Calculated properties

compound & space group & case & method & remark & surface energy [J/m2] \\
\hline
(11$\bar{2}$0) rhombohedral Sr$_{12}$Ca$_{4}$BiAs$_{3}$Te$_{10}$ surface & R3m & - & r2SCAN+rVV10 & - & 0.78 \\
(101) olivine-type LiInSiO$_{4}$ surface & - & - & r²SCAN & - & 1.08 \\
Ba2Sb7I & P213 & (111) surface & r²SCAN & perhaps lowered by a distortion & 0.26 \\
(100) tetragonal LiHg$_{2}$InS$_{4}$ surface & I$\bar{4}$ & - & r2SCAN+rVV10 & - & 0.72 \\
(001) monoclinic Ti$_{7}$Tl$_{2}$Ga$_{2}$B$_{8}$ surface & Pm & - & r²SCAN & - & 0.68 \\
In2GaAlTe4 & I-42m & (310) surface & r2SCAN+rVV10 & - & 0.32 \\
(01$\bar{1}$5) rhombohedral Bi$_{20}$Se$_{3}$ surface & R$\bar{3}$m & - & r2SCAN+D4 & - & 0.46 \\
Al2WO6 & Pnma & (001) surface & r²SCAN & - & 1.31 \\
(100) cubic MgTi$_{3}$N$_{4}$ surface & Pm$\bar{3}$m & - & r²SCAN & - & 1.37 \\
(0001) hexagonal TiV$_{2}$AlB$_{4}$ surface & P6$_{3}$/mmc & - & r²SCAN & - & 2.59 \\
(051) orthorhombic Ta$_{3}$Co$_{3}$GaSb$_{2}$ surface & Imm2 & spin-unpolarized & r²SCAN & - & 1.77 \\
(001) tetragonal Ni$_{5}$AlP surface & P4/mmm & spin-unpolarized & r²SCAN & - & 2.23 \\
(100) orthorhombic Ti$_{6}$Ge$_{5}$ surface & Ibam & - & r²SCAN & - & 1.59 \\
orthorhombic rhodium silicide (RhSi) & Pnma & (011) facet & r²SCAN & - & 1.58 \\
(100) orthorhombic Sc$_{2}$Ti$_{3}$Ge$_{4}$ surface & Pnma & - & r²SCAN & - & 1.67 \\
(211) cubic FeCoAs surface & F$\bar{4}$3m & - & r²SCAN & - & 1.66 \\
Pd2ZnSi & P21 & (101) surface & r²SCAN & - & 1.26 \\
(101) orthorhombic ordered Sn$_{0.1}$Si$_{0.9}$ surface & Imm2 & - & r²SCAN & may be polar & 1.39 \\
(20$\bar{1}$) monoclinic CuHgSiPS$_{2}$ surface & C2/m & - & r²SCAN & perhaps lowered by a distortion & 0.13 \\
(11$\bar{2}$0) rhombohedral CuBe$_{3}$AlO$_{5}$ surface & R3m & - & GGA-PBEsol & - & 1.46 \\
(102) tetragonal Ni$_{5}$AlGe surface & P4/mmm & - & r²SCAN & - & 2.07 \\
(11$\bar{3}$) monoclinic Tl$_{3}$PmCl$_{6}$ surface & P2$_{1}$/c & - & r2SCAN+rVV10 & - & 0.24 \\
HfPtSn & F-43m & (331) surface & r2SCAN+rVV10 & may be polar & 2.25 \\
monoclinic beryllium metaphosphate (BeP$_{2}$O$_{6}$) & C2/m & (110) facet & r2SCAN+rVV10 & - & 0.38 \\
(10$\bar{1}$1) hexagonal Cu$_{3}$Nb$_{7}$O$_{19}$ surface & P6$_{3}$/m & - & r²SCAN & may be polar & 1.12 \\
orthorhombic indium(I) bromide (InBr) & Cmcm & (001) facet & r2SCAN+rVV10 & - & 0.26 \\
TiNb13ReB30 & P-6m2 & (10-13) surface & r²SCAN & - & 2.12 \\
MgAg6Al2 & Immm & (211) surface & r²SCAN & - & 1.03 \\
(10$\bar{1}$0) WC-type tantalum nitride surface & - & - & r²SCAN & - & 3.08 \\
MoS3 & P21/m & (101) surface & r2SCAN+rVV10 & - & 0.26 \\
(11$\bar{2}$2) trigonal Zn$_{4}$GeTe$_{5}$ surface & P3m1 & - & r2SCAN+rVV10 & - & 0.53 \\
(001) tetragonal Mn$_{3}$Co$_{4}$Si surface & I4/mmm & - & r²SCAN & - & 2.29 \\